Computed values

monoclinic V3Ni6Al (P2_1/m) by r2SCAN → mean Bader charge on vanadium atoms 0.88 e, mean Bader charge on nickel atoms -0.75 e, mean Bader charge on aluminum atoms 1.89 e
cubic NiPdPtIn (F-43m) by r2SCAN → mean Bader charge on nickel atoms 0.28 e, mean Bader charge on palladium atoms -0.34 e, mean Bader charge on platinum atoms -0.83 e, mean Bader charge on indium atoms 0.89 e
monoclinic Mg2HfO4 (C2/m) by r2SCAN → mean Bader charge on magnesium atoms 1.75 e, mean Bader charge on hafnium atoms 2.72 e, mean Bader charge on oxygen atoms -1.55 e
hexagonal YAlSi (P-6m2) by r2SCAN → mean Bader charge on yttrium atoms 1.55 e, mean Bader charge on aluminum atoms 1.11 e, mean Bader charge on silicon atoms -2.66 e
Ag2ZnSnTe3S (Cm) by r2SCAN+rVV10 → mean Bader charge on silver atoms 0.22 e, mean Bader charge on zinc atoms 0.69 e, mean Bader charge on tin atoms 1.00 e, mean Bader charge on tellurium atoms -0.42 e, mean Bader charge on sulfur atoms -0.84 e
tetragonal SrMg9Al2 (I4_1/amd) by r2SCAN → mean Bader charge on strontium atoms 1.30 e, mean Bader charge on aluminum atoms -4.04 e
hexagonal VNi6Pt (P-6m2) by r2SCAN → mean Bader charge on vanadium atoms 1.14 e, mean Bader charge on nickel atoms -0.09 e, mean Bader charge on platinum atoms -0.63 e
orthorhombic Cs2MnPo2 (Ibam) by r2SCAN+rVV10 → mean Bader charge on cesium atoms 0.74 e, mean Bader charge on manganese atoms 0.81 e, mean Bader charge on polonium atoms -1.15 e
triclinic SrSe2O5 (strontium diselenite) (P-1) by r2SCAN → mean Bader charge on strontium atoms 1.70 e, mean Bader charge on selenium atoms 2.05 e, mean Bader charge on oxygen atoms -1.16 e
monoclinic Zr3Ni2Ge4 (C2/m) by r2SCAN → mean Bader charge on zirconium atoms 1.50 e, mean Bader charge on nickel atoms -0.47 e, mean Bader charge on germanium atoms -0.89 e
orthorhombic Mg2NiRuAs2 (Ibam) by r2SCAN → mean Bader charge on magnesium atoms 1.61 e, mean Bader charge on nickel atoms -0.23 e, mean Bader charge on ruthenium atoms -0.68 e, mean Bader charge on arsenic atoms -1.16 e
monoclinic ordered Cs0.5Rb1.5AgBi (Pm) by r2SCAN+rVV10 → mean Bader charge on cesium atoms 0.67 e, mean Bader charge on rubidium atoms 0.72 e, mean Bader charge on silver atoms -0.35 e, mean Bader charge on bismuth atoms -1.06 e
LiCuTe (P4/nmm) by r2SCAN → mean Bader charge on lithium atoms 0.89 e, mean Bader charge on copper atoms 0.10 e, mean Bader charge on tellurium atoms -1.00 e
monoclinic C2H12FFeN6O8S2 (C2/c) by r2SCAN+rVV10 → mean Bader charge on fluorine atoms -0.73 e
Ba3SrTa2O9 (P63/m) by r2SCAN → mean Bader charge on barium atoms 1.60 e, mean Bader charge on strontium atoms 1.62 e, mean Bader charge on tantalum atoms 2.91 e, mean Bader charge on oxygen atoms -1.36 e
orthorhombic ZrPd6Al5 (Cmmm) by r2SCAN → mean Bader charge on zirconium atoms 1.71 e, mean Bader charge on palladium atoms -1.64 e, mean Bader charge on aluminum atoms 1.63 e
triclinic C20H32CoN6O12 (P-1) by r2SCAN+rVV10 → mean Bader charge on nitrogen atoms -0.58 e, mean Bader charge on hydrogen atoms 0.22 e, mean Bader charge on cobalt atoms 1.42 e, mean Bader charge on carbon atoms 0.30 e, mean Bader charge on oxygen atoms -0.91 e
RbGdCdS3 (Cmcm) by r2SCAN+rVV10 → mean Bader charge on rubidium atoms 0.84 e, mean Bader charge on gadolinium atoms 1.93 e, mean Bader charge on cadmium atoms 0.76 e, mean Bader charge on sulfur atoms -1.18 e
orthorhombic Mn5Rh6Ga (Immm) by r2SCAN → mean Bader charge on manganese atoms 0.83 e, mean Bader charge on rhodium atoms -0.78 e, mean Bader charge on gallium atoms 0.55 e
triclinic Pb3Fe2F12 (P-1) by r2SCAN+U → mean Bader charge on lead atoms 1.64 e, mean Bader charge on iron atoms 2.14 e, mean Bader charge on fluorine atoms -0.77 e
orthorhombic YBO3 (yttrium orthoborate) (Cmcm) by r2SCAN → mean Bader charge on yttrium atoms 2.33 e, mean Bader charge on boron atoms 2.41 e, mean Bader charge on oxygen atoms -1.58 e
tetragonal KCdSb (P4/nmm) by r2SCAN+rVV10 → mean Bader charge on potassium atoms 0.76 e, mean Bader charge on cadmium atoms 0.29 e, mean Bader charge on antimony atoms -1.05 e
hexagonal Ta2Cr3Si (P6_3/mmc) by r2SCAN → mean Bader charge on tantalum atoms 0.77 e, mean Bader charge on chromium atoms -0.14 e, mean Bader charge on silicon atoms -1.13 e
cubic Fr2ZnFe(CN)6 (Fm-3m) by r2SCAN → mean Bader charge on francium atoms 0.92 e, mean Bader charge on zinc atoms 1.44 e, mean Bader charge on iron atoms 1.04 e, mean Bader charge on carbon atoms 0.81 e, mean Bader charge on nitrogen atoms -1.53 e
tetragonal Y2Sc2Ga2O (I4/mmm) by r2SCAN → mean Bader charge on yttrium atoms 1.62 e, mean Bader charge on scandium atoms 1.47 e, mean Bader charge on gallium atoms -2.32 e, mean Bader charge on oxygen atoms -1.53 e
NaGaH4 (Cmcm) by r2SCAN → mean Bader charge on sodium atoms 0.88 e, mean Bader charge on gallium atoms 1.08 e, mean Bader charge on hydrogen atoms -0.49 e
triclinic C5H5NICl (pyridine iodine monochloride) (P-1) by r2SCAN+rVV10 → mean Bader charge on carbon atoms 0.23 e, mean Bader charge on hydrogen atoms 0.22 e, mean Bader charge on nitrogen atoms -1.35 e, mean Bader charge on iodine atoms -0.70 e, mean Bader charge on chlorine atoms -0.20 e
orthorhombic TlPaWO6 (Imma) by r2SCAN → mean Bader charge on thallium atoms 0.85 e, mean Bader charge on protactinium atoms 3.02 e, mean Bader charge on tungsten atoms 3.21 e, mean Bader charge on oxygen atoms -1.18 e
tetragonal ZrO2 (zirconium(IV) oxide) (P4_2/nmc) by r2SCAN → mean Bader charge on zirconium atoms 2.70 e, mean Bader charge on oxygen atoms -1.35 e
La6GaTe5 (C2/m) by r2SCAN+rVV10 → mean Bader charge on lanthanum atoms 1.50 e, mean Bader charge on gallium atoms -1.95 e, mean Bader charge on tellurium atoms -1.41 e
tetragonal FeSn4 (P4/mmm) by r2SCAN → mean Bader charge on iron atoms 0.09 e, mean Bader charge on tin atoms -0.02 e
TiNF (P4/nmm) by r2SCAN → mean Bader charge on titanium atoms 2.20 e, mean Bader charge on nitrogen atoms -1.52 e, mean Bader charge on fluorine atoms -0.67 e